Computed values

R-3c Ga2O3(10-11)/P42/mnm SnO2(100)
functional: r2SCAN+rVV10
W_sep: 1.39 J/m²
minimum atom–atom distance between film and substrate: 1.92 Å
interfacial dipole: 0.46 eV

crystalline W3TaN4/a-Al2O3 stack
functional: DFT-r2SCAN
remark: a learned potential made the glass
work function of the separated electrode: 5.058 eV
work per unit area to separate the interface without relaxation: 1.256 J/m²

CrSi contact to O-terminated diamond(110)
functional: r2SCAN with HSE06 band edges
remark: this method failed its lab check
electron Schottky barrier: 3.37 eV
hole Schottky barrier: 1.93 eV

a-Zr0.6Zn0.4O1.6/GaN heterojunction
functional: r2SCAN with hybrid band edges
remark: a learned potential made the glass; this method failed a lab check: barrier for electrons
conduction-band offset ΔEc (Zr0.6Zn0.4O1.6 relative to GaN): 1.259 eV

crystalline Mo3WC4/a-Al2O3 stack, with 4.5 O/nm² at the interface
functional: r2SCAN with HSE06 band edges
remark: a learned potential made the glass; doubtful
hole Schottky barrier: 3.697 eV

GaSb/ZnTe on GaSb(110)
functional: HSE06+SOC
remark: this method failed a lab check: barrier for electrons
ΔEc (ZnTe relative to GaSb): 0.578 eV
experiment: the interface of GaSb with ZnTe: conduction band offset = 1.25 eV (in size, crystalline ZnTe on GaSb(110), photoemission)

β-Al0.5In0.25Ga1.25O3/β-Al0.75Ga1.25O3 on β-Al0.75Ga1.25O3(010)
functional: a dielectric-dependent hybrid+SOC
ΔEc (β-Al0.75Ga1.25O3 relative to β-Al0.5In0.25Ga1.25O3): 0.623 eV
theoretical Eg(β-Al0.5In0.25Ga1.25O3): 5.239 eV
theoretical Eg(β-Al0.75Ga1.25O3): 5.973 eV

Pnma PtSi(100) on Pa-3 PtP2(100)
functional: r2SCAN+rVV10
remark: this method failed a lab check: work of separation
W_sep: 2.32 J/m²

Cmcm BaPdS2(110)/P63/mmc CuScO2(10-10)
functional: r2SCAN+rVV10
W_sep: 0.42 J/m²
minimum atom–atom distance between film and substrate: 2.87 Å
interfacial dipole: -0.51 eV

Amm2 BaTiO3(100)/I4/mmm Ca4Sb2O(001)
functional: r2SCAN+rVV10
W_sep: 1.03 J/m²
minimum atom–atom distance between film and substrate: 2.31 Å
interfacial dipole: -0.78 eV

Fm-3m LaN(100)/I4/mmm Ba4Sb2O(001) junction
functional: r2SCAN+rVV10 with HSE06 band edges
ΔEv (LaN relative to Ba4Sb2O): -0.58 eV
ΔEc (LaN relative to Ba4Sb2O): -0.90 eV

Zr(0001)–Hf-terminated HfB2(0001) interface
functional: r2SCAN+rVV10
W_sep: 4.07 J/m²
adhesion energy Wad (capped at twice the metal's surface energy): 3.90 J/m²
wetting angle θ: 0 °
interface distance d_int: 2.75 Å

amorphous BeHfO3 on GaN
functional: r2SCAN with hybrid band edges
remark: a learned potential made the glass; this method failed a lab check: barrier for electrons
conduction-band offset ΔEc (BeHfO3 relative to GaN): 2.216 eV

Pt3Sn(111)–SrMoO4(001) interface
functional: r2SCAN+rVV10 with HSE06 band edges
electron Schottky barrier: 1.27 eV

Fm-3m Au(100) on Pnma Sn2S3(001)
functional: r2SCAN+rVV10
remark: this method failed a lab check: work of separation
W_sep: 0.73 J/m²

CaAu5 contact to c-BN(001)
functional: DFT-r2SCAN
interfacial energy γ: 3.81 J/m²